Simulation summary

Within HISS, Fe6Co5Pd in P-3m1, No. 164 (remark: doubtful: the cells may be in different spin or electronic states, so their differences needn't come from the stated change) is found to have a DOS near EF (about ±0.4 eV) of 0.309 states/eV per atom, a spin polarization around the Fermi energy of -38.85 % and a maximum local spin moment of 3.565 μ_B.
Within WC, the Zr_{Zn}^{0} defect in Zr2PdZn2 in P4/mbm, No. 127 (calculated in a cell of 30 atoms) is found to have a DOS near EF (about ±0.4 eV) of 0.729 states/eV per atom.